Simulation summary

Task: estimate the r2SCANh result for BeCs4AsP in No. 160.
Answer: calculated min. direct gap 1.990 eV